crystal, symmetry, case, theory, remark, result
monoclinic HfO2, -, "W_Hf-Lu_Hf associate, charge -1, spin 1, about C1 symmetry, nucleus: O with 1 W at 1.99 Å, 1 Hf at 2.03 Å and 1 Lu at 2.27 Å, 1.99 Å from the atom with the most spin", r2SCAN on HSE06 geometries, in a test radical the isotropic part was over 25% off the all-electron value, a_iso(¹⁷O) -3.39 MHz; ¹⁷O anisotropic hfi parameter (A∥ − a)/2 -2.45 MHz
Nb diffusion along the Σ3 (112)[1-10] symmetric tilt grain boundary in bcc Mo, -, -, PBEsol, the same calculation in r2SCAN missed its lab check, "relative energy of substitutional Nb, referenced to the most stable Nb state there 0.00 eV; E(Nb_Mo + V_Mo pair) − E(most stable Nb state there) 2.54 eV"
beta-Ga2O3, C2/m, "Na on Ga's site, on the Ga site with 6 O neighbours at a mean 2.00 Å, net spin 2 μB at charge +2 and 1 μB at charge +1", r2SCAN, "one charge would lose its carrier to a band; from an extrapolated curve; such barriers missed their lab check, and real ones can be far lower", "classical electron-capture energy barrier from the crossing of the configuration-coordinate curves, initial charge +2 1.62 eV"
bare Ru(0001), -, "band of the bend of CH bonded to two C and two Ru (the 3rd highest in wavenumber of 3 such; 2 modes per cell) at the reacting site after the step RuCp2 → C10H9Ru* + H* (RuCp2 dissociates at a C-H bond of a ring), 1.0 nm² cell", PBEsol, not checked against measurements; the product may have lower forms, "infrared intensity I_⊥ (per cell, field perpendicular to the surface plane) 7.7 km/mol"
a-InGaZnO (In:Ga:Zn = 2:3:1), -, "O atom (bonded to 1 In and 2 Ga; 2.82 Å from the defect) at interstitial H (charge -1; as H on metal; nearest metals Ga at 1.6 Å, In at 1.9 Å, Ga at 2.9 Å, In at 3.3 Å and Ga at 3.4 Å)", LAK on r2SCAN geometries, such values missed their lab check; a learned potential made the glass; usually not the lowest form at this charge; includes a lasting rearrangement of the glass, NQCC C_Q for ¹⁷O 4.16 MHz
wurtzite GaN, -, "F_N, charge 0, C1 symmetry, atom: the defect's F, with 3 Ga as neighbours", r2SCAN, -, on-site IFC along the stiffest principal axis (rest of the lattice fixed) 12.8 eV/Å²; on-site force constant along the intermediate principal axis (all other atoms fixed) 7.35 eV/Å²; lowest eigenvalue of the single-atom Hessian (all other atoms frozen) 2.55 eV/Å²
α-quartz SiO2(0001) with 9.7 geminal silanols per nm² and an OH-for-Cl exchange density of 9.7 nm⁻², -, "one impact of a neutral 25 eV Ar atom, incident along the normal, on a line that passes 1.93 Å from Cl 0.7 Å above the top and 0.54 Å from O 1.4 Å below the top, slab at 0 K, depths below the host's highest atom, negative above it", r2SCAN molecular dynamics, "one trajectory, not a mean", projectile depth in the 1.2 fs snapshot -3.84 Å; projectile depth in the 7.1 fs snapshot -3.19 Å; projectile depth in the 13 fs snapshot -2.55 Å; projectile depth in the 19 fs snapshot -1.90 Å; projectile depth in the 25.1 fs snapshot -1.28 Å; projectile depth in the 31.4 fs snapshot -0.66 Å
"hexagonal 4H-SiC(11-20), initially bare, with F adsorbed at 29.8 per nm²", -, 1.07 nm² cell, HSE06//r2SCAN+rVV10, "a rebuilt layer, which a real surface needn't reach; r2SCAN+rVV10 missed its lab check on level shifts", vacuum-referenced VBM of the slab's upper half -6.82 eV; E_CBM − E_vac for the slab's top half -4.91 eV
PtAl2, Fm-3m, "V_Pt–B complex, B next to 8 Al", r2SCAN, -, lowest of the three local vibrational mode energies of B (host atoms fixed) 45 meV; energy quantum of the second-highest of the three localised boron vibrations with the host held fixed 45 meV; energy of the highest of the three local vibrational modes of B in a frozen host lattice 45 meV
Ru at the Σ5 (310)[001] symmetric tilt grain boundary in bcc W, -, "substituting for W, 1.26 solute atoms per nm²", r2SCAN + Landauer transport, this method missed its lab check on pure metals' clean boundaries; may not be converged, additional specific resistance due to the solute 0 fΩ m²; resistance-area product 1.13 fΩ m²; average electron reflection coefficient 49.6 %; ballistic Landauer conductance per unit area 0.4385 ×10¹⁵ S/m²
cubic Y2O3, Ia-3, "Cu_Y, charge +2, spin 1, on the Y site with 6 O at a mean 2.28 Å, about C1 symmetry, nucleus: Y with 6 O at 2.18 to 2.36 Å, 2.27 Å from the atom with the most spin", HSE06, "a lower, rearranged state exists", net unpaired spin inside the atomic Voronoi polyhedron -0.011 electrons; N_s↑ − N_s↓ in the atom's PAW sphere -0.003 electrons; net p-electron spin within the atom's projector augmented-wave sphere -0.002 electrons; d-orbital spin population in the atom's PAW sphere -0.017 electrons; f-orbital spin population in the atom's PAW sphere 0.004 electrons
NiSi2, Fm-3m, Ti_Si, RPBE on r2SCAN geometries, not checked against measurements, dissolution energy of Ti with elemental bulk Ti and Si as reference states -0.56 eV